DFT results

crystal & symmetry & case & method & result \\
\hline
Si & Fd-3m & ordered alloy with Sb on 1 of 16 Si sites, neutral Si15Sb supercell, space group F-43m, (111)[11-2] shear, all other stress components relaxed & DFT-r2SCAN & deformation energy (42% strain in shear) 301.9 meV atom⁻¹; deformation energy (44.2% strain in shear) 326.2 meV atom⁻¹; deformation energy (45.5% strain in shear) 340.9 meV atom⁻¹; deformation energy (47.2% strain in shear) 360.7 meV atom⁻¹; deformation energy (49% strain in shear) 379.2 meV atom⁻¹ \\
TaN & P-6m2 & WC-type, uniaxial tension along [10-11], other stress components relaxed & DFT-r2SCAN & strain energy at 12.5% tensile strain 212.1 meV atom⁻¹; strain energy at 13.8% tensile strain 242.5 meV atom⁻¹; strain energy at 15% tensile strain 272.0 meV atom⁻¹ \\